Computed values

compound & space group & system & functional & maximum spin magnetic moment on a single atom [μ_B] \\
\hline
trigonal gadolinium oxide (Gd$_2$O$_3$) & P$\bar{3}$m1, #164 & same cell size and shape as La$_2$O$_3$ & PW91 & 6.910 \\
monoclinic copper chromium vanadium oxide (CuCrV$_3$O$_{10}$) & C2/m, #12 & - & PBE+U & 2.460 \\
rhombohedral intermetallic FeIr & R$\bar{3}$m, #166 & biaxial ε$_∥$ = +1.5%, (0001) plane & DFT (PBE) & 2.676 \\
triclinic Na$_2$Mn$_5$Si$_4$O$_{14}$ & P1, #1 & - & PBE+U & 4.620 \\
orthorhombic manganese vanadium oxide (MnVO$_4$) & Pmn2$_1$, #31 & [100]–[001] shear strain: +6.75% & HSE06 hybrid DFT & 2.674 \\
monoclinic cesium cobalt iron fluoride (CsCoFeF$_6$) & C2/c, #15 & - & PBE+U & 4.410 \\
tetragonal copper iron oxide (Cu$_2$Fe$_2$O$_3$) & I4$_1$/amd, #141 & - & PBE+U & 3.730 \\
tetragonal magnesium copper cobalt oxide (Mg$_{14}$CuCoO$_{16}$) & P4/mmm, #123 & - & DFT-LDA & 0.263 \\